GLLB-SC run on GeSi5 (C2/m), +2% uniaxial deformation along [010] finished: calculated min. direct gap = 0.988 eV